formula; space group; functional; average volume per atom [A^3/atom]
Be5Ge3Si2N10; Cm; PBE; 9.1